DFT results

* Bi₁₀Se₃ in No. 166: r²SCAN+D4 enthalpy of formation -0.16 eV/atom